DFT results

rVV10 gives hexagonal PtPd5 in P-6m2 (constrained to the PtAg5 lattice) a density of states within about 0.2 eV of the Fermi energy of 2.845 states/eV per atom.
SevenNet-l3i5 (machine-learned potential) predicts that monoclinic Al2Ge2O7 in C2/m has a lowest optical phonon frequency at Γ (imaginary shown as negative) of -102.3 cm^-1.
rVV10 predicts that monoclinic NS in P2_1/c (under 1.5 GPa) has a volume per atom of 16 A^3/atom.
HISS+SOC predicts that cubic HfTiV4 in F-43m has a theoretical VBM–CBM gap of 0.0 eV.